{"formula": "W2RhZn", "sg": "P4/nmm", "xc": "r2SCAN", "total magnetic moment per atom [μB/atom]": 0.00}
{"formula": "Hf4Mo3Mn5", "sg": "P-6m2", "xc": "r2SCAN", "computed band-gap energy [eV]": 0.00}
{"formula": "La12V6Sn", "sg": "R-3", "case": "no spin", "xc": "r2SCAN", "formation energy per atom [eV/atom]": 0.21}
{"formula": "Tc2ZnSi3", "sg": "C2", "xc": "r2SCAN", "modulus of rigidity [GPa]": 134, "E [GPa]": 334}
{"formula": "Cu9Mg8Fe3Sb4O27", "sg": "P-62m", "xc": "r²SCAN+U", "theoretical density [g cm⁻³]": 5.10, "E_compound − E_competing phases [meV/atom]": 27}
{"formula": "ordered In0.5Ga0.5O", "sg": "Pbca", "xc": "r2SCAN", "formation energy per atom [eV/atom]": -1.51}
{"formula": "Sc2B3N5", "sg": "P21", "xc": "r2SCAN", "formation energy per atom [eV/atom]": -1.56}
{"formula": "Na2Ti3N4", "sg": "P-3m1", "xc": "r2SCAN", "B_0 [GPa]": 103}
{"formula": "CaIr5Si3", "sg": "P63/m", "xc": "r2SCAN", "formation energy per atom [eV/atom]": -0.81}
{"formula": "MgCr2C (0001)", "sg": "P63/mmc", "xc": "r2SCAN", "surface energy σ [J/m^2]": 1.32}
{"formula": "TiNb3N4", "sg": "Pm-3m", "xc": "PBEsol+DMFT at 600 K with a fixed double counting", "spectral weight on magnetic ions normalised to the total at the poorer edge of the DMFT energy gap, assigned 0 if there is no gap or a broad band sets it [%]": 0.00}
{"formula": "ordered Cs0.125K0.75Na0.125Ge0.75Si0.25", "sg": "Pa-3", "xc": "HSEsol", "computed minimum direct band gap [eV]": 2.18, "theoretical density [g cm⁻³]": 2.84}
{"formula": "LiAlCl4", "sg": "I-4", "xc": "HSE06", "computed minimum direct band gap [eV]": 7.38}
{"formula": "LiBaB8", "sg": "P4/nmm", "xc": "r2SCAN", "theoretical density [g cm⁻³]": 3.71, "cohesive energy (E_coh) [eV/atom]": 5.73, "density of states at the Fermi energy [per eV per atom]": 0.089}
{"formula": "MgThN2", "sg": "P3m1", "xc": "HSE06", "computed minimum direct band gap [eV]": 3.30}
{"formula": "CuGa3Cr8Se16", "sg": "P-4m2", "xc": "r2SCAN", "computed band-gap energy [eV]": 0.00}